Calculated properties

We ran r2SCAN + one-dimensional multiphonon theory with HSE06 coupling on F(O)–V(In) in c-In2O3 (on the In site with 6 O neighbours at a mean 2.19 Å, net spin 1 μB at charge -1 and 0 μB at charge -2) (remark: one charge is never the lowest (negative U); the host also self-traps holes; from an extrapolated curve; other routes probably dominate; such values missed their lab check badly, and real capture can be far faster) and found that its direct multiphonon capture cross-section at 300 K (hole capture at charge -2) is 4.7e-15 cm². We ran DD-r2SCAN + one-dimensional multiphonon theory with HSE06 coupling on the Bi(Si) defect in orthorhombic Si2N2O (Cmc21) (net spin 0 μB at charge +1 and 1 μB at charge 0) (remark: such values missed their lab check badly, and real capture can be far faster) and found that its direct multiphonon capture cross-section at 300 K (hole capture at charge 0) is 8.1e-20 cm². When F(O)–Lu(Hf) in monoclinic HfO2 (on the O site with 3 Hf neighbours at a mean 2.08 Å, net spin 1 μB at charge +1 and 0 μB at charge 0) is calculated with HSE06 + one-dimensional multiphonon theory (remark: the host also self-traps holes; from an extrapolated curve; such values missed their lab check badly, and real capture can be far faster), the direct multiphonon capture cross-section at 300 K (hole capture at charge 0) is 3.1e-16 cm², the direct multiphonon capture cross-section at 150 K (hole capture at charge 0) is 2.1e-17 cm², the direct multiphonon capture cross-section at 450 K (hole capture at charge 0) is 1.1e-15 cm², the direct multiphonon capture coefficient at 300 K (hole capture at charge 0) is 2.1e-09 cm³/s and the activation energy of the capture cross-section near 300 K (hole capture at charge 0) is 0.09 eV. When Ni on Ge's site in rutile GeO2 (P42/mnm) (net spin 0 μB at charge 0 and 1 μB at charge -1) is calculated with r2SCAN + one-dimensional multiphonon theory with HSE06 coupling (remark: other routes probably dominate; such values missed their lab check badly, and real capture can be far faster), the direct multiphonon capture cross-section at 300 K (hole capture at charge -1) is 1.2e-20 cm². We ran r2SCAN + one-dimensional multiphonon theory with HSE06 coupling on B(Ga)–V(N) in wurtzite GaN (net spin 0 μB at charge +3 and 1 μB at charge +2) (remark: one charge is never the lowest (negative U); the repulsion is overstated; such values missed their lab check badly, and real capture can be far faster) and found that its direct multiphonon capture cross-section at 300 K (hole capture at charge +2) is 4.2e-22 cm². When the V(Y) defect in bixbyite Y2O3 (on the Y site with 6 O neighbours at a mean 2.28 Å, net spin 0 μB at charge -1 and 1 μB at charge -2, in a metastable form at charge -1) is calculated with DD-r2SCAN + one-dimensional multiphonon theory with HSE06 coupling (remark: one charge is never the lowest (negative U); a lower electronic state was found; one charge would lose its carrier to a band; the host also self-traps holes; other routes probably dominate; such values missed their lab check badly, and real capture can be far faster), the direct multiphonon capture cross-section at 300 K (hole capture at charge -2) is 6.1e-18 cm². When interstitial Ta in zinc-blende GaAs (F-43m) (net spin 2 μB at charge +1 and 1 μB at charge 0) is calculated with HSE06 + one-dimensional multiphonon theory (remark: other routes probably dominate; depends on where the coupling is taken; such values missed their lab check badly, and real capture can be far faster), the direct multiphonon capture cross-section at 300 K (electron capture at charge +1) is 6.3e-18 cm², the direct multiphonon capture cross-section at 150 K (electron capture at charge +1) is 6.8e-18 cm², the direct multiphonon capture cross-section at 450 K (electron capture at charge +1) is 5e-18 cm², the direct multiphonon capture coefficient at 300 K (electron capture at charge +1) is 3e-10 cm³/s and the activation energy of the capture cross-section near 300 K (electron capture at charge +1) is -0.01 eV. We ran r2SCAN + one-dimensional multiphonon theory with HSE06 coupling on the Al(Zr) defect in HfZrO4 (Pc) (net spin 2 μB at charge +1 and 1 μB at charge 0) (remark: the same atoms are lower as another defect; one charge would lose its carrier to a band; the host also self-traps holes; from an extrapolated curve; such values missed their lab check badly, and real capture can be far faster) and found that its direct multiphonon capture cross-section at 300 K (hole capture at charge 0) is 1.1e-18 cm². When Mg(Al)–H(i) in wurtzite AlN (P63mc) (net spin 0 μB at charge 0 and 1 μB at charge -1, in a metastable form at charge -1) is calculated with HSE06 + one-dimensional multiphonon theory (remark: one charge is never the lowest (negative U); one vibration describes it poorly; from an extrapolated curve; such values missed their lab check badly, and real capture can be far faster), the direct multiphonon capture cross-section at 300 K (electron capture at charge 0) is 6.6e-21 cm², the direct multiphonon capture cross-section at 150 K (electron capture at charge 0) is 4.1e-21 cm², the direct multiphonon capture cross-section at 450 K (electron capture at charge 0) is 7.1e-20 cm², the direct multiphonon capture coefficient at 300 K (electron capture at charge 0) is 1.4e-13 cm³/s and the activation energy of the capture cross-section near 300 K (electron capture at charge 0) is 0.10 eV. When Al(Si)–C(i) in diamond cubic Si (Fd-3m) (net spin 1 μB at charge 0 and 0 μB at charge -1, in a metastable form at charge 0) is calculated with r2SCAN + one-dimensional multiphonon theory with HSE06 coupling (remark: other routes probably dominate; such values missed their lab check badly, and real capture can be far faster), the direct multiphonon capture cross-section at 300 K (electron capture at charge 0) is 8.2e-17 cm². We ran DD-r2SCAN + one-dimensional multiphonon theory with HSE06 coupling on Cr on La's site in hexagonal La2O3 (P-3m1) (net spin 4 μB at charge -1 and 5 μB at charge -2, in a metastable form at charge -1) (remark: one charge is never the lowest (negative U); the spin is unsure; from an extrapolated curve; such values missed their lab check badly, and real capture can be far faster) and found that its direct multiphonon capture cross-section at 300 K (electron capture at charge -1) is 1.2e-15 cm². We ran r2SCAN + one-dimensional multiphonon theory with HSE06 coupling on F(O)–Mg(Si) in alpha-quartz SiO2 (P3221) (net spin 1 μB at charge 0 and 0 μB at charge -1) (remark: the carrier changes its orbital on the way; from an extrapolated curve; other routes probably dominate; near or past the s-wave limit, so it only shows fast capture; such values missed their lab check badly, and real capture can be far faster) and found that its direct multiphonon capture cross-section at 300 K (hole capture at charge -1) is 1.1e-13 cm².